Simulation summary

Compound & Symmetry & Case & Functional & Result \\
\hline
Co$_5$CuTi$_6$ & Cmmm, #65 & - & r2SCAN meta-GGA & N(E) within ~0.4 eV of E$_F$ 0.692 states/eV per atom; spin polarization near the Fermi level 44.61 %; maximum spin magnetic moment on a single atom 1.434 μB \\
Al$_8$Ru$_2$W & C2/m, #12 & - & r2SCAN meta-GGA & N(E) within ~0.4 eV of E$_F$ 0.404 states/eV per atom \\
TiZrN2 & C2/m & +0.8% uniaxial strain along [010] & DFT (PBEsol) & N(E) within ~0.4 eV of E$_F$ 0.385 states/eV per atom; E(ε) − E(0) 0.780 meV atom⁻¹; uniaxial tensile stress (negative in compression) 3.015 GPa \\
Sc8SnPb3N2 & Amm2 & - & HSE06 hybrid DFT & N(E) within ~0.4 eV of E$_F$ 0.541 states/eV per atom \\